Q: What does DFT (PBE) give for a sheet of HfSnSe2S2?
A: The energy of mixing from HfSnS4 and HfSnSe4 as such sheets is 3.685 meV/atom.